compound, system, functional, remark, result
Si–Ge bond cleavage in SiH(GeH3)2-GeH3 (a cluster model of SiGe) by NH2O⁻ in aqueous solution, "associative pathway, 3 additional explicit waters, etchant concentration 1 mol/L", ωB97M-V/SMD//B3LYP-D4, this method missed its lab check, ΔE_el(separated reactants → reactant complex) -30.4 kJ/mol; electronic energy of the first intermediate (adduct) relative to the separated reactants -53.2 kJ/mol; electronic energy of the post-cleavage intermediate Int2 (new ligand on the central atom) relative to the separated-reactant asymptote -39.8 kJ/mol; electronic energy ΔE of the third TS (transfer of H) measured from the isolated reactants 19.1 kJ/mol; electronic energy of the post-reactive complex measured from the reactants at infinite separation -102.7 kJ/mol
hydrolysis of the Si–O bond in SiF3-OSn(OH)3 (tin silicate cluster model) by water in aqueous solution, associative reaction in pure water with 3 more waters included explicitly, ωB97M-V/SMD//B3LYP-D4, "this method missed its lab check; includes the metal's uptake of water; the metal may hold too few waters; forms with a further bridge, which can be much lower, were left out", "ΔE_el(separated reactants → reactant complex) -112.1 kJ/mol; ΔE‡_el (separated reactants → TS1, Si-O bond formation) -95.6 kJ/mol; electronic energy of the first intermediate (adduct) relative to the separated reactants -102.3 kJ/mol; relative electronic energy of TS2 (H transfer, separated reactants as zero) -95.9 kJ/mol; electronic energy of the second intermediate (adduct) relative to the isolated reactants -118.5 kJ/mol; electronic energy of TS3 (2 H transfers) relative to the separated reactants -78.7 kJ/mol"